Calculated properties

Task: estimate the DFT-LDA result for Cu2ZnCl4 [P-42m].
Answer: heat of formation -0.88 eV per atom

Task: estimate the HSE06 hybrid DFT result for Ta2Ru2CN [No. 6].
Answer: heat of formation -0.29 eV per atom

Task: estimate the r2SCAN+rVV10 result for TiMoSe4 [No. 187].
Answer: heat of formation -0.95 eV per atom

Task: estimate the r2SCAN meta-GGA result for Ti2SSe2Te [No. 156] (remark: doubtful: it includes the strain energy of another functional's geometry).
Answer: heat of formation -1.23 eV per atom

Q: What does DFT-LDA give for FrLuO2 [P63/mmc]?
A: The heat of formation is -2.90 eV per atom.

Q: What does HSE06 hybrid DFT give for Rb3AgMg4Sb4 [No. 107] (remark: doubtful: it includes the strain energy of another functional's geometry)?
A: The heat of formation is -0.53 eV per atom.

Task: estimate the GGA-PBEsol result for Mg4ZnGa [P4/mmm].
Answer: heat of formation -0.06 eV per atom

Task: estimate the DFT-LDA result for Ti4S3Se3Te2 [No. 156] (remark: doubtful: it includes the strain energy of another functional's geometry).
Answer: heat of formation -1.12 eV per atom

Q: What does PET-OMat-S (machine-learned potential) give for NiCu2Ag [P2/m]?
A: The heat of formation is 0.14 eV per atom.

Task: estimate the SevenNet-0 (machine-learned potential) result for Fe3Ni4Ga [No. 123].
Answer: heat of formation -0.12 eV per atom

Q: What does OFR2 give for Ti2MoNi [No. 123]?
A: The heat of formation is -0.27 eV per atom.

Task: estimate the r2SCAN meta-GGA result for Ga7NP6 [No. 160].
Answer: heat of formation -0.42 eV per atom

Task: estimate the HSE06 hybrid DFT result for Ba2AgAsO6 [No. 87].
Answer: heat of formation -1.57 eV per atom

Task: estimate the HSE06 hybrid DFT result for Y6AsPSe4 [C2/m].
Answer: heat of formation -1.99 eV per atom

Q: What does PET-OMAD-S+D3(BJ) (machine-learned potential) give for ordered In0.5Ga0.5Se [No. 8] (remark: doubtful: it relaxed to a cell whose proportions differ from the given one's by over 8%)?
A: The heat of formation is -0.45 eV per atom.

Task: estimate the BEEF-vdW result for CuGa3As2Te2 [No. 115].
Answer: heat of formation -0.30 eV per atom

Q: What does GGA-PBEsol give for ordered Sn0.8Ge0.2Se [No. 79]?
A: The heat of formation is -0.40 eV per atom.

Task: estimate the optB88-vdW result for Rb2PdP2 [No. 63] (remark: doubtful: it includes the strain energy of another functional's geometry).
Answer: heat of formation -0.58 eV per atom

Q: What does PBEsol+D3 give for Ag2HgSiS3Se [No. 8]?
A: The heat of formation is -0.38 eV per atom.

Task: estimate the PET-OMAD-S (machine-learned potential) result for InAl2P2N [No. 156].
Answer: heat of formation -0.43 eV per atom

Q: What does r2SCAN+D4 give for BiInSb2Se6 [No. 160] (remark: doubtful: it includes the strain energy of another functional's geometry)?
A: The heat of formation is -0.41 eV per atom.

Q: What does GGA-PBEsol give for LaIr3B2 [P6/mmm]?
A: The heat of formation is -0.65 eV per atom.

Task: estimate the PET-OMat-S (machine-learned potential) result for Nb5Pt [Cmmm].
Answer: heat of formation -0.24 eV per atom

Q: What does PET-MAD-S 1.6 (machine-learned potential) give for V5Ga [No. 65]?
A: The heat of formation is -0.15 eV per atom.